Simulation summary

Formula  Symmetry  System  Functional  Remark  Result  expt.
TlTeS  P1  -  hybrid DFT (HSE06)  -  volume 33 Å3/atom  -
trigonal RbNaZnF₆  #149  lattice fixed to that of RbNaHgF₆  DFT (r2SCAN)  doubtful: two programs disagree under PBEsol  N(E) within ~0.2 eV of E_F 1.269 states/eV per atom  -
monoclinic Ba₂SrGa₂AsP₃  #8  -  DFT (PBEsol)  -  ΔE_f -0.9 eV per atom  -
monoclinic GaAl₅P₅As  #8  -  DFT (r2SCAN)  -  direction-averaged hole mass m_h (harmonic mean) 0.363 mₑ  -
monoclinic Ca₄Co₄BCSi₂  #12  -  DFT (LDA)  -  N(E) within ~0.4 eV of E_F 0.493 states/eV per atom  -
orthorhombic V₅Ir  #65  -  DFT (r2SCAN)  -  volume 13 Å3/atom  -
Zr3N4  R-3m  +0.8% biaxial strain in the (0001) plane  hybrid DFT (HSE06)  -  calculated band gap E_g 2.0 eV  unstrained Zr3N4 (cubic Th3P4 type, I-43d): band gap = 1.6 eV (direct; spectroscopy combined with theory, soft X-ray spectroscopy)
orthorhombic CoNiAgIr  #25  +0.5% [010] uniaxial strain  DFT (PBEsol)  -  volume 13 Å3/atom  -
Ba2CaTe3  P-3m1  -  SevenNet-l3i5 (machine-learned potential)  -  Hill-averaged shear modulus G_H 13.83 GPa; Young's modulus (Voigt–Reuss–Hill average) 35.97 GPa; elastic stiffness constant C11 50.34 GPa; elastic stiffness constant C12 20.89 GPa; elastic stiffness constant C13 22.09 GPa; elastic stiffness constant C33 40.66 GPa  -
monoclinic ordered Ba₁.₅Sr₀.₅Ag₂S₃  #8  lattice fixed to that of Ba₃SrAg₄Se₆  DFT (PBEsol)  without LO-TO splitting  maximum zone-center phonon frequency (no LO-TO splitting) 236 cm⁻¹  -
tetragonal RbMgBi  #129  -  PET-OMat-S (machine-learned potential)  -  Hill-averaged shear modulus G_H 11.58 GPa; Young's modulus (Voigt–Reuss–Hill average) 28.44 GPa; elastic stiffness constant C11 40.53 GPa; elastic stiffness constant C12 7.77 GPa; elastic stiffness constant C13 10.18 GPa; elastic stiffness constant C33 23.48 GPa  -
orthorhombic CaAg₃Ga₂  #65  -  MACE-MPA-0 (machine-learned potential)  -  ΔE_f -0.3 eV per atom  -
orthorhombic ordered InP₀.₂₅As₀.₂₅Sb₀.₅  #25  at p = 6 GPa  DFT (r2SCAN)  -  volume 28 Å3/atom  -
trigonal Rh₃PtGa₂  #164  -  hybrid DFT (HSE06)  -  lowest optical-branch frequency at the BZ center (negative for an imaginary mode) 110.3 cm⁻¹  -
hexagonal TiPt₂Ga  #194  -  PET-MAD-S 1.6 (machine-learned potential)  without LO-TO splitting  maximum zone-center phonon frequency (no LO-TO splitting) 239 cm⁻¹  -
monoclinic In₃Al₂GaP₆  #12  -  MS-B86bl  -  N(E) within ~0.4 eV of E_F 0.435 states/eV per atom; energy of mixing ΔE_mix (reference states: InAlP₂ and InGaP₂, both in space group R3̄m) -0.374 meV/atom  -
tetragonal ordered Ba₀.₈Ca₀.₂Te  #139  -  rSCAN  doubtful: it includes the strain energy of another functional's geometry  ΔE_f -2.0 eV per atom  -
trigonal InGa₄AlP₆  #156  -  PET-MAD-S 1.6 (machine-learned potential)  -  volume 21 Å3/atom  -
In5Ga2P5As2  R3m  +1.5% biaxial strain in the (0001) plane, other dimensions held  PET-MAD-S 1.6 (machine-learned potential)  without LO-TO splitting  maximum zone-center phonon frequency (no LO-TO splitting) 351 cm⁻¹  -
BaLa2Ag3  P4/mmm  -  vdW-DF2  -  ΔE_f -0.4 eV per atom  -
Ag2In2STe3  C2  at 1.5 GPa  DFT (LDA)  -  calculated band gap E_g 0.1 eV  -
AlAs  -  -  HISS  -  calculated band gap E_g 2.4 eV  band gap = 2.16 eV (298 K)
monoclinic Zn₃Zr₂TiN₆  #12  -  DFT (PBEsol)  -  shear sound speed (polycrystalline) 3.277 km s⁻¹; θ_D from the mean sound velocity 489.8 K  -
tetragonal FeCo₂Al₄  #139  -  PBEsol+DMFT  -  largest lasting magnetic moment of any d shell in the paramagnetic regime 0.179 μB; largest instantaneous d-shell moment m_inst 1.633 μB; ratio of the quasiparticle effective mass to the band mass 1.393  -